Calculated properties

crystal, space group, theory, remark, result, experimental value
tetragonal ScMnPt2, "P4/mmm, tetragonal", DFT (r2SCAN), -, largest atomic magnetic moment 4.01 μB; spontaneous magnetization 0.00 T; Fermi-level spin polarization magnitude 0.00 %; energy by which FM order is favored over the best competing order -91 meV per magnetic atom, -
hexagonal ZrCrAs, "P-62m, hexagonal", DFT (r2SCAN), -, largest atomic magnetic moment 2.81 μB; spontaneous magnetization 0.58 T; Fermi-level spin polarization magnitude 66 %; energy by which FM order is favored over the best competing order 41 meV per magnetic atom, -
Heusler-type trimanganese silicide, -, DFT (r2SCAN), -, largest atomic magnetic moment 3.08 μB; spontaneous magnetization 0.259 T; Fermi-level spin polarization magnitude 100 %; energy by which FM order is favored over the best competing order -124 meV per magnetic atom, "ordered moment = 1.72 μB (D0_3, for Mn, 4.2 K, C site)"
MgNi2O3, P-3m1, DFT (r2SCAN), -, largest atomic magnetic moment 1.61 μB; spontaneous magnetization 0.00 T; energy by which FM order is favored over the best competing order -87 meV per magnetic atom, -
rhombohedral Bi2FeGaO6, "R3, rhombohedral", hybrid DFT (HSE06), -, largest atomic magnetic moment 3.96 μB; spontaneous magnetization 0.00 T; energy by which FM order is favored over the best competing order -13 meV per magnetic atom, -
monoclinic Cs3Co2F9, "C2/c, monoclinic", hybrid DFT (HSE06), -, largest atomic magnetic moment 3.11 μB; spontaneous magnetization 0.00 T, -
monoclinic LiVF5, "C2/c, monoclinic", r2SCAN+U, the magnetic order is undecided, largest atomic magnetic moment 0.77 μB; spontaneous magnetization 0.14 T; energy by which FM order is favored over the best competing order 0.0 meV per magnetic atom, -
tetragonal Li2AgF6, "P42/mnm, tetragonal", hybrid DFT (HSE06), -, largest atomic magnetic moment 0.41 μB; spontaneous magnetization 0.00 T; energy by which FM order is favored over the best competing order -7 meV per magnetic atom, -
monoclinic LaFeGe2O7, "P21/c, monoclinic", r2SCAN+U, -, largest atomic magnetic moment 3.90 μB; spontaneous magnetization 0.00 T; energy by which FM order is favored over the best competing order -5 meV per magnetic atom, -
orthorhombic ZrFeAl, "Amm2, orthorhombic", DFT (r2SCAN), the magnetic order is undecided, largest atomic magnetic moment 2.52 μB; spontaneous magnetization 0.12 T; Fermi-level spin polarization magnitude 21 %; energy by which FM order is favored over the best competing order -13 meV per magnetic atom, -
Sc4V2O9, P-3c1, hybrid DFT (HSE06), the magnetic order is undecided, largest atomic magnetic moment 1.53 μB; spontaneous magnetization 0.00 T; energy by which FM order is favored over the best competing order -6 meV per magnetic atom, -
orthorhombic Mn6Co5Ge, "Cmmm, orthorhombic", DFT (r2SCAN), -, largest atomic magnetic moment 3.23 μB; spontaneous magnetization 2.13 T; Fermi-level spin polarization magnitude 12 %; energy by which FM order is favored over the best competing order 75 meV per magnetic atom, -
monoclinic SrMnO2, "P2/c, monoclinic", DFT (r2SCAN), -, largest atomic magnetic moment 3.91 μB; spontaneous magnetization 0.00 T; energy by which FM order is favored over the best competing order -62 meV per magnetic atom, -
Cs2CuMnCl6, I4/mmm, DFT (r2SCAN), -, largest atomic magnetic moment 4.17 μB; spontaneous magnetization 0.18 T; energy by which FM order is favored over the best competing order 3 meV per magnetic atom, -
xifengite (Fe5Si3), -, DFT (r2SCAN), -, largest atomic magnetic moment 2.46 μB; spontaneous magnetization 0.00 T; Fermi-level spin polarization magnitude 0.00 %; energy by which FM order is favored over the best competing order -11 meV per magnetic atom, "ordered moment = 1.55 μB (Mn5Si3 type, for Fe, other of two inequivalent Fe sites), saturation magnetisation = 0.75 T"
cubic LiMnGe, "F-43m, cubic", DFT (r2SCAN), -, largest atomic magnetic moment 4.05 μB; spontaneous magnetization 0.87 T; Fermi-level spin polarization magnitude 100 %; energy by which FM order is favored over the best competing order 185 meV per magnetic atom, -